## metathesis reaction GeH2Cl2 + AlH3 → GeH3Cl + AlH2Cl in the gas phase
PBE0-D3(BJ)//ωB97X-D3(BJ) results
remark: not checked against measurements
H(TS) − H(separated reactants) at 298 K on the singlet (S = 0) surface: -23.6 kJ/mol

## the second transition state in the aqueous cleavage of the Si-O bond of Si(CH3)(OH)2-OSiH3 (a cluster model of a low-k organosilicate) by OH⁻, 2 further explicit waters, etchant at 1 mol/L, associative path; at this point: Si-O breaks
B3LYP-D4/C-PCM results
Si–O_LG distance (LG: leaving group): 2.216 Å
abs(ν_imag): 154 cm⁻¹

## titanium disilicide in Fddd, C54 (axis setting b < a < c), under negative hydrostatic pressure
DFT-r2SCAN results
remark: past the first instability in r2SCAN
negative pressure −P at an average linear strain of 9%: 20.8 GPa

## gallium nitride, Zn–vacancy complex (Zn(Ga)–V(N)), charge +1, spin 1/2, about Cs symmetry, nucleus: N with 4 Ga at 1.90 to 1.98 Å, 1.9 Å from the atom with the most spin, mean of 2 alike
DFT-HSE06 results
remark: this charge is never the stable one
p-orbital spin population in the atom's PAW sphere: 0.021 electrons